Calculated properties

Formula, Space group, Case, Method, Calculated bandgap energy [eV]
Ac2ZnPb, Fm-3m, -, PBEsol, 0.0
Ni3AgCu2Sn2, Cmmm, -, LDA, 0.0
Zr2O3S, Pmm2, "under biaxial strain of +2% in the (001) plane, other dimensions fixed", PBE, 2.0
MgGa2S2Se2, C2, -, HSE06@PBE, 3.2